First-principles data

MoOCl4(ads) → MoCl4(ads) + O(ads) on tetragonal MoSi2(112) (Si termination, O precoverage 12.1 nm⁻²), A = 1.24 nm² by harmonic transition-state theory on rev-vdW-DF2 (remark: this method missed its lab check on clean surfaces' barriers; the layer has a lower arrangement that the search missed; the barrier may be too high, as the path starts above the reactants' lowest state; the surface itself rearranges; may include a further rebuilding of the surface; may be too fast, as any rise to the separated fragments isn't counted) => log10 of the reaction probability per collision from the gas (300 °C, if the layer doesn't block it) -9.9
Au5Sr in P6/mmm, Fuchs–Sondheimer p = 0, no grain-boundary scattering, averaged over orientations by RPBE + a Boltzmann size-effect model (remark: not checked against measurements; its bulk resistivity comes from a calculation that missed its lab check) => thin-film resistivity at 295 K (5 nm thick) 32.3 μΩ cm, thin-film resistivity at 295 K (10 nm thick) 25.2 μΩ cm, thin-film resistivity at 295 K (20 nm thick) 21.5 μΩ cm, thin-film resistivity at 295 K (50 nm thick) 19.3 μΩ cm
OH-terminated amorphous SiO2 (4.1 OH nm⁻²), reaction C2H6ClOSi* + H* → C2H7ClOSi at a full inhibitor layer of dichlorodimethylsilane (bound by SiMe2Cl2 + H* → SiC2H6Cl* + HCl; 2.8 per nm²), supercell area of 1.45 nm² by transition-state theory on rev-vdW-DF2//r2SCAN+rVV10 (remark: r2SCAN+rVV10 missed its lab check on layers' densities and losses; one patch of a glass that a learned potential made; the slab has a lower form) => Arrhenius activation energy of the forward reaction (250 °C) 1.70 eV, log10 of the rate constant of the forward reaction in s⁻¹ (250 °C) -3.8, log10 of the reverse rate constant in s⁻¹ (250 °C) 11.7
low-density amorphous InGaZnO4 (4.75 g/cm³), Zn atom (bonded to 4 O; 3.88 Å from the defect) at interstitial H (charge +1; as a hydroxyl; nearest metals Ga at 2.2 Å, Zn at 2.3 Å, Zn at 2.4 Å, In at 3.1 Å and Ga at 3.1 Å) by HSE06 on r2SCAN geometries (remark: such values missed their lab check; a learned potential made the glass; includes a lasting rearrangement of the glass) => quadrupole coupling C_Q of ⁶⁷Zn 28.0 MHz